DFT results

wurtzite aluminium nitride (space group P6₃mc), complex formed by a substitutional Zr impurity at the Al site and a substitutional Y impurity at the Al site, charge 0, spin 1/2, about Cs symmetry, nucleus: Al with 4 N at 1.82 to 1.91 Å, 3.29 Å from the atom with the most spin, mean of 2 alike; DD-PBE0 on HSE06 geometries; quadrupole coupling eQVzz/h of ²⁷Al 3.46 MHz; net spin on the atom (in its Voronoi cell) 0.008 electrons
α-aluminum(III) oxide, complex formed by a substitutional Ga impurity at the Al site and a substitutional Cl impurity at the O site, charge 0, spin 1/2, about C1 symmetry, nucleus: Al with 5 O at 1.78 to 2.00 Å and 1 Cl at 2.13 Å, 4.18 Å from the atom with the most spin; hybrid DFT (HSE06) (remark: this charge is never the stable one); quadrupole coupling eQVzz/h of ²⁷Al -4.69 MHz; field-gradient asymmetry η 0.81; net spin on the atom (in its Voronoi cell) 0.005 electrons; net s spin on the atom (in its PAW sphere) 0.001 electrons; net p spin on the atom (in its PAW sphere) 0.001 electrons; net d spin on the atom (in its PAW sphere) 0.001 electrons